1. amorphous In-Ga-Zn oxide (In:Ga:Zn = 2:2:1), O atom (bonded to 2 In and 1 Ga at 1.87 to 2.53 Å), defect-free, quenched sample 5: LAK on r2SCAN geometries (remark: such values missed their lab check; a learned potential made the glass) NQCC C_Q for ¹⁷O 3.11 MHz
2. amorphous InGaZnO4 of low density (5.53 g/cm³), O atom (bonded to 2 In and 2 Zn at 1.95 to 2.21 Å), defect-free, quenched sample 6: LAK on r2SCAN geometries (remark: such values missed their lab check; a learned potential made the glass) NQCC C_Q for ¹⁷O 1.68 MHz
3. amorphous In-Ga-Zn-O (In:Ga:Zn = 2:1:3), O atom (bonded to 1 In, 1 Ga and 1 Zn at 1.87 to 2.03 Å), defect-free quenched configuration #2: LAK on r2SCAN geometries (remark: such values missed their lab check; a learned potential made the glass) NQCC C_Q for ¹⁷O 4.89 MHz
4. amorphous In-Ga-Zn-O (In:Ga:Zn = 5:1:6), O atom (bonded to 2 In and 2 Zn at 1.94 to 2.20 Å), defect-free quenched configuration #2: LAK on r2SCAN geometries (remark: such values missed their lab check; a learned potential made the glass) NQCC C_Q for ¹⁷O -1.22 MHz
5. amorphous In-Ga-Zn oxide (In:Ga:Zn = 10:1:1), O atom (bonded to 3 In and 1 Zn; 2.83 Å from the defect) at an O vacancy holding one H (charge +1; as H on metal; the missing O was bonded to 4 In; nearest metals In at 2.1 Å, In at 2.2 Å, In at 2.3 Å, In at 2.6 Å and In at 3.5 Å): LAK on r2SCAN geometries (remark: such values missed their lab check; a learned potential made the glass) NQCC C_Q for ¹⁷O -2.57 MHz
6. a-In-Zn-O (cation ratio In:Zn = 1:5), O atom (bonded to 4 Zn; 3.73 Å from the defect) at interstitial H (charge -1; as a hydroxyl; nearest metals Zn at 2.3 Å, Zn at 2.4 Å, Zn at 2.4 Å, Zn at 2.5 Å and In at 2.8 Å): HSE06 on r2SCAN geometries (remark: such values missed their lab check; a learned potential made the glass; it may ionize in a larger cell; metals trap two of the electrons, and in HSE06 such forms are almost never as stable as charge +1) NQCC C_Q for ¹⁷O 2.77 MHz
7. amorphous In-Ga-Zn-O (In:Ga:Zn = 3:2:1), O atom (bonded to 2 In, 1 Ga and 1 Zn; 2.84 Å from the defect) at an O vacancy (charge +2; the missing O was bonded to 2 In and 1 Zn; nearest metals In at 2.3 Å, In at 2.6 Å, Zn at 2.8 Å, Ga at 2.9 Å and Ga at 3.4 Å): LAK on r2SCAN geometries (remark: such values missed their lab check; a learned potential made the glass) NQCC C_Q for ¹⁷O -2.31 MHz
8. amorphous In-Ga-Zn oxide (In:Ga:Zn = 4:1:1), O atom (bonded to 2 In and 2 Ga; 2.84 Å from the defect) at an O vacancy holding one H (charge +1; as H on metal; the missing O was bonded to 2 In and 2 Ga; nearest metals Ga at 1.8 Å, Ga at 2.0 Å, In at 2.3 Å, In at 2.4 Å and Ga at 3.4 Å): HSE06 on r2SCAN geometries (remark: such values missed their lab check; a learned potential made the glass) NQCC C_Q for ¹⁷O -2.50 MHz
9. amorphous In-Ga-Zn-O (In:Ga:Zn = 3:1:2), O atom (bonded to 4 In; 3.14 Å from the defect) at an O vacancy (charge 0; the missing O was bonded to 2 In, 1 Ga and 1 Zn; nearest metals In at 1.5 Å, In at 1.7 Å, Ga at 2.3 Å, Zn at 2.9 Å and Ga at 3.4 Å): r2SCAN (remark: such values missed their lab check; a learned potential made the glass; includes a lasting rearrangement of the glass) NQCC C_Q for ¹⁷O 1.92 MHz, η (EFG) 0.33
10. a-In-Ga-O (cation ratio In:Ga = 1:5), O atom (bonded to 1 In and 3 Ga; 2.79 Å from the defect) at an O vacancy (charge 0; the missing O was bonded to 2 In and 2 Ga; nearest metals In at 2.0 Å, In at 2.0 Å, Ga at 2.1 Å, Ga at 2.5 Å and Ga at 3.1 Å): HSE06 on r2SCAN geometries (remark: such values missed their lab check; a learned potential made the glass; the sign means little, as η is near 1) NQCC C_Q for ¹⁷O 2.35 MHz
11. a-In-Ga-O (cation ratio In:Ga = 1:1), O atom (neighbours Ga at 1.95 Å (which has 3 O), In at 2.23 Å (6 O), In at 2.23 Å (6 O), In at 2.37 Å (6 O); 2.6 Å from the defect) at an O vacancy (charge 0; the missing O was bonded to 1 In and 2 Ga; nearest metals Ga at 1.7 Å, Ga at 1.7 Å, In at 2.5 Å, In at 2.9 Å and Ga at 3.2 Å): LAK on r2SCAN geometries (remark: such values missed their lab check; a learned potential made the glass) NQCC C_Q for ¹⁷O -4.20 MHz, η (EFG) 0.41
12. amorphous In-Zn oxide (In:Zn = 1:1), O atom (bonded to 1 In and 3 Zn; 2.96 Å from the defect) at interstitial H (charge -1; as H on metal; nearest metals Zn at 1.7 Å, In at 1.8 Å, Zn at 2.7 Å, Zn at 2.8 Å and Zn at 2.8 Å): LAK on r2SCAN geometries (remark: such values missed their lab check; a learned potential made the glass; usually not the lowest form at this charge) NQCC C_Q for ¹⁷O 2.54 MHz
13. a-In-Ga-O (cation ratio In:Ga = 2:1), O atom (bonded to 3 In and 1 Ga at 1.87 to 2.64 Å), defect-free quenched configuration #2: r2SCAN with semicore states (remark: such values missed their lab check; a learned potential made the glass) NQCC C_Q for ¹⁷O 3.26 MHz
14. amorphous In-Ga-Zn-O (In:Ga:Zn = 2:1:1), O atom (bonded to 2 In, 1 Ga and 1 Zn; 3.67 Å from the defect) at interstitial H (charge +1; as a hydroxyl; nearest metals In at 2.4 Å, In at 2.5 Å, Ga at 2.6 Å, In at 2.8 Å and In at 3.0 Å): r2SCAN (remark: such values missed their lab check; a learned potential made the glass) NQCC C_Q for ¹⁷O -2.18 MHz, η (EFG) 0.88
15. amorphous In-Ga-Zn-O (In:Ga:Zn = 4:2:3), O atom (bonded to 3 In; 3.50 Å from the defect) at an O vacancy holding one H (charge +1; as H on metal; the missing O was bonded to 1 In, 1 Ga and 2 Zn; nearest metals Zn at 1.8 Å, Zn at 2.1 Å, In at 2.5 Å, Ga at 2.9 Å and Zn at 3.4 Å): HSE06 on r2SCAN geometries (remark: such values missed their lab check; a learned potential made the glass) NQCC C_Q for ¹⁷O 6.05 MHz
16. a-Ga-Zn-O (cation ratio Ga:Zn = 5:1), O atom (bonded to 3 Ga at 1.82 to 1.95 Å) (the lower in coupling of 2 such), defect-free quenched configuration #1: r2SCAN (remark: such values missed their lab check; a learned potential made the glass) NQCC C_Q for ¹⁷O 5.59 MHz, η (EFG) 0.26
17. amorphous Ga2O3, O atom (bonded to 3 Ga; 3.17 Å from the defect) at an O vacancy (charge 0; the missing O was bonded to 4 Ga; nearest metals Ga at 1.5 Å, Ga at 1.8 Å, Ga at 2.3 Å, Ga at 2.3 Å and Ga at 3.4 Å): LAK on r2SCAN geometries (remark: such values missed their lab check; a learned potential made the glass) NQCC C_Q for ¹⁷O 4.00 MHz
18. a-In-Zn-O (cation ratio In:Zn = 1:3), O atom (bonded to 4 Zn; 1.93 Å from the defect) at interstitial H (charge +1; as a hydroxyl; nearest metals Zn at 2.5 Å, Zn at 2.5 Å, Zn at 2.6 Å, Zn at 2.6 Å and Zn at 2.6 Å): HSE06 on r2SCAN geometries (remark: such values missed their lab check; a learned potential made the glass; includes a lasting rearrangement of the glass) NQCC C_Q for ¹⁷O 2.93 MHz
19. amorphous In-Ga-Zn oxide (In:Ga:Zn = 5:1:3), O atom (of a hydroxyl; neighbours In at 2.18 Å (which has 6 O), In at 2.19 Å (6 O), In at 2.27 Å (5 O); H at 0.984 Å; 0.98 Å from the defect) at interstitial H (charge +1; as a hydroxyl; nearest metals In at 2.3 Å, In at 2.5 Å, In at 2.6 Å, Ga at 2.6 Å and In at 3.2 Å): LAK on r2SCAN geometries (remark: such values missed their lab check; a learned potential made the glass) NQCC C_Q for ¹⁷O -5.33 MHz, η (EFG) 0.34
20. amorphous In-Ga-Zn-O (In:Ga:Zn = 2:3:1), O atom (bonded to 2 In and 1 Ga at 1.83 to 2.11 Å), defect-free quenched configuration #2: r2SCAN with semicore states (remark: such values missed their lab check; a learned potential made the glass) NQCC C_Q for ¹⁷O 5.56 MHz
21. amorphous In-Ga-Zn-O (In:Ga:Zn = 1:1:2), O atom (bonded to 2 Ga and 2 Zn; to 1 In, 1 Ga and 1 Zn without the defect; 1.94 Å from the defect) at an O vacancy (charge +2; the missing O was bonded to 2 Ga and 1 Zn; nearest metals Zn at 1.9 Å, Ga at 2.2 Å, Zn at 2.5 Å, Zn at 2.6 Å and Ga at 2.9 Å): HSE06 on r2SCAN geometries (remark: such values missed their lab check; a learned potential made the glass; includes a lasting rearrangement of the glass) NQCC C_Q for ¹⁷O 3.96 MHz
22. amorphous In-Ga-Zn-O (In:Ga:Zn = 1:3:6), O atom (bonded to 4 Zn at 1.93 to 2.15 Å), defect-free quenched configuration #4: r2SCAN (remark: such values missed their lab check; a learned potential made the glass; the sign means little, as η is near 1) NQCC C_Q for ¹⁷O 2.04 MHz, η (EFG) 0.98
23. amorphous In-Ga-Zn-O (In:Ga:Zn = 1:2:1), O atom (neighbours Zn at 1.90 Å (which has 5 O), Zn at 1.96 Å (4 O), In at 2.11 Å (6 O), In at 2.33 Å (5 O); 2.55 Å from the defect) at an O vacancy holding two H (charge 0; as two H on metals; the missing O was bonded to 1 In, 2 Ga and 1 Zn; nearest metals Zn at 1.9 Å, Ga at 2.0 Å, In at 2.2 Å, Ga at 3.0 Å and Ga at 3.2 Å): HSE06 on r2SCAN geometries (remark: such values missed their lab check; a learned potential made the glass; includes a lasting rearrangement of the glass) NQCC C_Q for ¹⁷O 2.01 MHz, η (EFG) 0.77
24. amorphous In-Ga-Zn-O (In:Ga:Zn = 1:3:2), O atom (bonded to 2 In and 1 Ga; 3.00 Å from the defect) at interstitial H (charge -1; as a hydroxyl; nearest metals Zn at 2.6 Å, Ga at 2.6 Å, Ga at 2.7 Å, In at 3.3 Å and In at 3.3 Å): LAK on r2SCAN geometries (remark: such values missed their lab check; a learned potential made the glass; metals trap two of the electrons, and in HSE06 such forms are almost never as stable as charge +1) NQCC C_Q for ¹⁷O 4.87 MHz